Computed values

formula  theory  remark  ΔH<sub>mix</sub> from the Fm-3m end members Pd and Pt [meV/atom]
L12 PdPt<sub>3</sub>  GGA-PBE  doubtful: it includes the strain energy of another functional's geometry  -21.80